PBEsol on HSE06 geometries run on 4H-SiC (space group P63mc), P on Si's site next to a vacancy of Si, 4H polytype, charge -2, spin 1/2, on the hexagonal site of Si and the quasi-cubic site of Si, about C1 symmetry, nucleus: P with 4 C at 1.70 to 1.85 Å, part of the defect, 3.73 Å from the atom with the most spin finished: Voronoi atomic spin population ρ = 0.000 electrons
LAK run on Al on Ti's site in a stack of monoclinic HfO2(010) between TiN(001) electrodes, in the electrode's outer plane at interface 1, at a site bonded to 5 N + 1 O, 9.4×10¹³ per cm² (remark: one site in one model; not checked against measurements) finished: E_form at the electrode's E_F, chemical potentials from fcc Al and hcp Ti = 1.46 eV
one-shot HSE06 on r2SCAN+rVV10 orbitals and geometries run on isolated TiO2(101) slab of 4 cation layers cleaved from bulk anatase (I41/amd), 2×1 slab, coverage of 4 HF per 39 Å² on each face (remark: not checked against measurements) finished: surface energy per unit area (mean of both faces, relative to the crystal and free HF at 0 K) = -0.96 J m-2, ΔE per adsorbed HF with respect to the clean film (negative when adsorption is favored) = -0.929 eV
PBEsol run on the Si adatom on Si-terminated ThSi2-type LaSi2(001), ideal cut, lowest-energy termination (remark: not checked against measurements; this ideal face wouldn't be stable in equilibrium) finished: ΔE_f^eff vs. stoichiometric bulk at 300 °C = -0.42 eV
HSE06 on r2SCAN geometries run on a-InGaO (In:Ga = 1:1), Ga atom (bonded to 5 O at 1.87 to 2.06 Å), quenched structure 1, no defects (remark: such values missed their lab check; a learned potential made the glass) finished: ⁷¹Ga quadrupolar coupling constant C_Q = 14.4 MHz
LAK + Landauer transport run on Σ13 (320)[001] symmetric tilt grain boundary in rock-salt TiN (remark: the same calculation in r2SCAN missed its lab check on pure metals' clean boundaries) finished: resistance-area product = 1.05 fΩ m², mean electron reflectivity = 56.8 %, Landauer conductance per unit area = 0.5393 ×10¹⁵ S/m²
HSE06 run on α-Al2O3, hydrogen-germanium pair (H_i–Ge_Al), charge +1, spin 1/2, about C1 symmetry, nucleus: O with 3 Al at 1.85 to 1.96 Å and 1 Ge at 2.14 Å, 2.14 Å from the atom with the most spin (remark: this charge is never the stable one) finished: a_iso(¹⁷O) = -69.2 MHz, uniaxial hyperfine constant b of the oxygen-17 nucleus (A∥ = a + 2b) = -14.0 MHz, eQV_zz/h at the ¹⁷O nucleus = 2.34 MHz, η_EFG = 0.51, Voronoi atomic spin population ρ = 0.085 electrons, PAW-sphere s spin population of the atom = 0.008 electrons
PBEsol ΔSCF on r2SCAN+rVV10 geometries run on bare amorphous InGaZnO4, Si atom (bonded to 3 H and N; Si-N 1.78 Å) of intact adsorbed trisilylamine, coverage 0.86 per nm² (remark: not checked against measurements; one small patch, and a learned potential made the glass; at best metastable, as a reacted form is lower) finished: Si 2p3/2 binding energy shift relative to Si bonded to 3 H and N in gas-phase SiH3(NSi2H6) = -0.62 eV
r2SCAN+rVV10 run on amorphous SiO2 with 4.1 OH per nm², reaction [C4H6O2]H* + RuO4 → [C4H6O2]ORuO2(OH)* at a full inhibitor layer of butanoic acid (bound by nPrCOOH + OH* → C4H7O2* + H2O; 3.4 per nm²), 1.45 nm² cell (remark: one patch of a glass that a learned potential made; the slab has a lower form) finished: length of the reacting H–O bond in the transition-state structure = 1.15 angstrom, length of the reacting C–O bond in the transition-state structure = 2.47 angstrom, length of the reacting C–H bond in the transition-state structure = 1.43 angstrom
r2SCAN-D4//ωB97X-D3(BJ) run on removal of one fluorine atom from an isolated CF3OH molecule to leave CF2OH, parent molecule: trifluoromethanol (remark: not checked against measurements) finished: D_0 = 5.30 eV
r²SCAN run on wurtzite GaN (space group P63mc), hydrogen-arsenic pair (H_i–As_N), charge +1, Cs symmetry, local vibrational mode: the 4th highest of 4, mostly of atoms other than the defect's H, in a phonon gap (remark: its lab check passed, but had no case like this) finished: harmonic frequency = 411 cm^-1, harmonic vibrational frequency of the deuterated defect (H → D) = 401 cm^-1, harmonic LVM frequency for ¹⁵N instead of ¹⁴N at one nitrogen located 1.03 Å from the defect hydrogen = 402 cm^-1
rev-vdW-DF2 on r2SCAN+rVV10 geometries run on non-crystalline Si2N2O, reaction Si-N + H2O → Si-OH + H-N of one molecule with one Si-N bond, representative scissile bond of 1.75 Å, attacked Si center 4-fold coordinated by N, departing N 3-fold by Si, angled 109° and 121° from that bond (remark: barely checked against measurements; a learned potential made the glass; probably about 0.2 eV too low, to judge by coupled cluster on molecules; the attacked bond doesn't fully break) finished: reaction barrier measured from the free molecule and the empty glass = 2.13 eV, ΔE‡ relative to the molecule's lowest minimum beside the bond = 2.36 eV